- hexagonal Cu₃NiY₄Si₄ (P6̄m2): GGA-PBEsol crystal density 5.54 g/cm3, electronic density of states at the Fermi level N(EF) 0.28 per eV per atom
- KTi3Bi3Te (Fmmm): r²SCAN crystal density 7.40 g/cm3, formation energy ΔEcp relative to the most competing phases 37 meV atom⁻¹, cohesive energy 3.48 eV/atom, electronic density of states at the Fermi level N(EF) 0.38 per eV per atom
- tetragonal AlGa₂Nb (I4̄m2): GGA-PBEsol crystal density 6.96 g/cm3, electronic density of states at the Fermi level N(EF) 0.14 per eV per atom
- tetragonal BiCaI (P4/nmm): r2SCAN+rVV10 crystal density 6.44 g/cm3, formation energy ΔEcp relative to the most competing phases 34 meV atom⁻¹, cohesive energy 3.27 eV/atom, electronic density of states at the Fermi level N(EF) 0.16 per eV per atom
- orthorhombic Al₂Sr₃N₄ (Pnna): r²SCAN crystal density 4.39 g/cm3, formation energy ΔEcp relative to the most competing phases -31 meV atom⁻¹, cohesive energy 4.74 eV/atom; vs observed: Al2Sr3N4 (orthorhombic): density 4.38 g/cm³ (single crystal, calculated from lattice parameters)
- cubic RuTaAs (F4̄3m): GGA-PBEsol crystal density 11.51 g/cm3
- tetragonal PbTl₅CaH (P4/nmm): r²SCAN crystal density 9.77 g/cm3, formation energy ΔEcp relative to the most competing phases 29 meV atom⁻¹, cohesive energy 2.40 eV/atom, electronic density of states at the Fermi level N(EF) 0.30 per eV per atom
- baddeleyite-type niobium oxynitride (P2₁/c): r²SCAN crystal density 6.35 g/cm3, formation energy ΔEcp relative to the most competing phases -68 meV atom⁻¹, cohesive energy 6.68 eV/atom
- monoclinic tetratitanium heptoxide (Ti₄O₇) (C2/m): r2SCAN+U crystal density 4.09 g/cm3, formation energy ΔEcp relative to the most competing phases 26 meV atom⁻¹; vs observed: Ti4O7 (triclinic, P-1): density 4.32 g/cm³ (X-ray density)
- orthorhombic KGeTe (Cmcm): GGA-PBEsol crystal density 3.70 g/cm3, electronic density of states at the Fermi level N(EF) 0.37 per eV per atom
- SrBeGe (P63/mmc): r²SCAN crystal density 4.25 g/cm3, formation energy ΔEcp relative to the most competing phases 30 meV atom⁻¹, cohesive energy 3.61 eV/atom, electronic density of states at the Fermi level N(EF) 0.20 per eV per atom
- Cu3Au-type RhMn₃: r²SCAN crystal density 7.91 g/cm3, cohesive energy 4.11 eV/atom, electronic density of states at the Fermi level N(EF) 0.36 per eV per atom
- orthorhombic ZrSr₂O₃ (Immm): r²SCAN crystal density 5.16 g/cm3, formation energy ΔEcp relative to the most competing phases 88 meV atom⁻¹, electronic density of states at the Fermi level N(EF) 0.15 per eV per atom
- monoclinic NaAsS₂ (P2₁/c): r2SCAN+rVV10 crystal density 3.07 g/cm3, formation energy ΔEcp relative to the most competing phases 22 meV atom⁻¹, cohesive energy 3.28 eV/atom; vs observed: density 2.86 g/cm³ (monoclinic, directly measured density)
- SrIF (P4/nmm): r²SCAN crystal density 4.66 g/cm3, formation energy ΔEcp relative to the most competing phases -47 meV atom⁻¹, cohesive energy 4.45 eV/atom
- anti-K2NiF4-type Sr₄P₂O: r2SCAN+rVV10 crystal density 3.90 g/cm3, formation energy ΔEcp relative to the most competing phases -32 meV atom⁻¹, cohesive energy 4.34 eV/atom
- hexagonal RhZr₂ (P6₂22): GGA-PBEsol crystal density 8.22 g/cm3, electronic density of states at the Fermi level N(EF) 1.06 per eV per atom
- cubic PdMg₂As (Fm3̄m): r²SCAN crystal density 5.52 g/cm3, cohesive energy 3.07 eV/atom, electronic density of states at the Fermi level N(EF) 0.353 per eV per atom
- tetragonal ordered K₀.₅Na₀.₅GaSe₂ (I422): r2SCAN+rVV10 crystal density 4.44 g/cm3, formation energy ΔEcp relative to the most competing phases 24 meV atom⁻¹, cohesive energy 3.41 eV/atom
- orthorhombic AlKSi (Cmcm): r²SCAN crystal density 1.78 g/cm3, formation energy ΔEcp relative to the most competing phases 28 meV atom⁻¹, cohesive energy 3.16 eV/atom, electronic density of states at the Fermi level N(EF) 0.15 per eV per atom
- trigonal CdAgLaAs₂ (P3m1): r²SCAN crystal density 6.95 g/cm3, formation energy ΔEcp relative to the most competing phases -16 meV atom⁻¹, cohesive energy 3.56 eV/atom
- monoclinic AlNaSi₃O₈ (C2): r²SCAN crystal density 2.35 g/cm3, formation energy ΔEcp relative to the most competing phases 21 meV atom⁻¹, cohesive energy 6.18 eV/atom; vs observed: AlNaSi3O8 (albite, P-1): density 2.6 g/cm³
- orthorhombic Ga₂Mg (Imma): GGA-PBEsol crystal density 4.95 g/cm3, electronic density of states at the Fermi level N(EF) 0.35 per eV per atom
- cubic IrBaNaH₆ (F4̄3m): GGA-PBEsol crystal density 5.20 g/cm3
- orthorhombic dysprosium oxytelluride (Dy₂O₂Te) (Pnma), no spin: r²SCAN crystal density 7.96 g/cm3
- tetragonal YTe₅ (P4/nmm): r2SCAN+rVV10 crystal density 6.31 g/cm3, formation energy ΔEcp relative to the most competing phases 59 meV atom⁻¹, cohesive energy 3.47 eV/atom, electronic density of states at the Fermi level N(EF) 0.41 per eV per atom
- orthorhombic RhTi (Cmcm): r²SCAN crystal density 8.30 g/cm3, cohesive energy 5.88 eV/atom, electronic density of states at the Fermi level N(EF) 0.50 per eV per atom; vs observed: RhTi (phase not stated): density 8.31 g/cm³
- hexagonal Co₃UB₂ (P6/mmm): r²SCAN crystal density 11.35 g/cm3, formation energy ΔEcp relative to the most competing phases -47 meV atom⁻¹, cohesive energy 5.69 eV/atom, electronic density of states at the Fermi level N(EF) 0.40 per eV per atom
- Ac2MgHfO6 (P21/c): GGA-PBEsol crystal density 9.28 g/cm3
- orthorhombic TaCuK₂Se₄ (Fddd): r2SCAN+rVV10 crystal density 4.66 g/cm3, formation energy ΔEcp relative to the most competing phases -9 meV atom⁻¹, cohesive energy 4.23 eV/atom
- trigonal ZrZnN₂ (P3m1): r2SCAN+D4 crystal density 5.86 g/cm3
- TiRe (Pm-3m): r²SCAN crystal density 13.00 g/cm3, formation energy ΔEcp relative to the most competing phases 49 meV atom⁻¹, cohesive energy 6.54 eV/atom, electronic density of states at the Fermi level N(EF) 0.71 per eV per atom